Simulation summary

Calculations on LaFeNb₂O₇Br (P4/mmm) with PBEsol+SOC yield a magnetic moment per atom of 0.3 μB/atom.

With r2SCAN, we obtain for InGa₆P₄Sb₃ (Cm) (+1% [010] uniaxial strain) an energy at which optical absorption first reaches 10 per micrometre of 1.973 eV, an optical reflectance for 589 nm light of 38.72 %, a real part of the complex refractive index at 589 nm of 4.187, an Im(ñ) at 589 nm of 0.651, a real part of the complex refractive index at 193 nm of 1.112 and an Im(ñ) at 193 nm of 2.598.

Calculations on the Ta-V-Pd compound Ta₆V₂Pd (Immm) (+1.5% [010] uniaxial strain) with HSE06 yield a density of states N(E) averaged over approximately EF ± 0.2 eV of 0.657 states/eV per atom, an energy difference ΔE with respect to the unstrained lattice of 2.602 meV/atom and a uniaxial stress (tension positive) of 3.228 GPa.

With rVV10, we obtain for C₁₉Cr₂Fe₃O₁₉Sb₂ (P1̄) (-1% [010] uniaxial strain) (remark: doubtful: the cell isn't fully relaxed) a hole eff. mass (directional harmonic avg.) of 4.007 m_0, an energy difference ΔE with respect to the unstrained lattice of 0.120 meV/atom and a uniaxial stress (tension positive) of -0.163 GPa.

Calculations on the Pt-Co-Cu-Al compound PtCoCu₂Al₆ (P3m1) with GAM yield an E_f of -0.1 eV atom⁻¹.

With SevenNet-0 (machine-learned potential), we obtain for MnFeCo20Pt2 (Amm2) a lowest q = 0 optical phonon frequency ν_opt (minus sign if imaginary) of -56.17 cm⁻¹.

Calculations on the Sc-Cu compound ScCu₅ (F4̄3m) with PET-MAD-S 1.6 (machine-learned potential) yield a longitudinal sound velocity vl (polycrystalline) of 4.928 km/s, a shear sound speed (polycrystalline) of 2.656 km/s and a Debye temperature derived from elastic moduli of 374.3 K.

Calculations on HfS₂Br₂ (C2/m) ((001) in-plane biaxial strain of +3%) with HSE06+D3 yield a volume per atom of 28 Å^3/atom.

Calculations on barium lanthanum selenide (BaLa₅Se₈) (I4̄) (lattice fixed to that of BaLa₅S₈) with HSE06 yield a density of states N(E) averaged over approximately EF ± 0.4 eV of 0.415 states/eV per atom.

With r2SCAN, we obtain for lead aluminum niobium oxide (Pb₂AlNbO₆) (Fm3̄m) (+2.4% [110] uniaxial strain) a calculated bandgap energy of 2.8 eV.

With PET-OMat-S (machine-learned potential), we obtain for Ta4V2Ge5 (Ibam) an E_f of -0.3 eV atom⁻¹.

With HSE06, we obtain for indium scandium nitride (InScN₂) (P3m1) a calculated bandgap energy of 1.7 eV.